DFT results

- FeCuNa2F6 in P21/c, #14: PBE+U maximum spin magnetic moment on a single atom 3.730 Bohr magnetons
- W3MoSi8 in C2/m, #12: PBEsol cell volume per atom 13 Å^3/atom
- Pb3ZnO4 in P4mm, #99: r2SCAN+D3(BJ) harmonic average of the effective mass of holes over crystal directions 1.719 m_0
- SnZrS3Se in P3m1, #156, +1.5% strain along [1-100], no Poisson relaxation: vdW-DF (remark: doubtful) average electron effective mass 0.47 m_0
- In2YN3 in P-3m1, #164, same cell size and shape as YSc2N3: PET-MAD-S 1.6 (machine-learned potential) B0 236 GPa
- MoTiK2O6 in P4/mmm, #123, 20 GPa: PBEsol cell volume per atom 11 Å^3/atom
- Fe3CoPt4Ni4 in Pmm2, -1% uniaxial strain along [100]: PBE DOS within ~0.4 eV of EF 0.922 states/eV per atom, spin polarization near the Fermi level -52.41 %, maximum spin magnetic moment on a single atom 3.072 Bohr magnetons, strain energy Es 0.692 meV/atom, σ_uniaxial (tensile > 0) -1.698 GPa
- SnHfO4 in R-3m, #166: PBE0@PBE calculated band gap Eg 4.2 eV
- GeSi3O8 in P321, #150, P321 configuration, 50% heteroatomic pairs: MACE-MPA-0+D3(BJ) (machine-learned potential) relative energy vs. P3 ordering -0.062 meV/atom
- GaInCu2O4 in P-3m1, #164: PBE calculated band gap Eg 0.4 eV
- Be2Ir4GaAl in R-3m, +1.6% biaxial strain in the (0001) plane, other dimensions held: r2SCAN average distance from each atom to its closest neighbor 2.497 Å, smallest first-neighbour distance of aluminum 2.524 Å, maximum distance from Al to its first-shell neighbors 2.555 Å
- V2LiO4 in P21/m, #11: PBEsol (remark: doubtful: it includes the strain energy of another functional's geometry) formation energy per atom -2.3 eV/atom
- Cs6Se2ICl in P-6m2: r2SCAN calculated minimum direct band gap 2.149 eV
- Al2Ga3InP6 in P-4m2, #115: PBEsol aggregate shear-wave velocity VS 3.524 km s⁻¹, elastic Debye temperature θD 422.5 K
- WHfLi2O6 in C2, #5, -0.8% uniaxial deformation along [001]: PBE cell volume per atom 12 Å^3/atom
- Cu5S4Se in R3m, #160: PBE DOS within ~0.2 eV of EF 0.851 states/eV per atom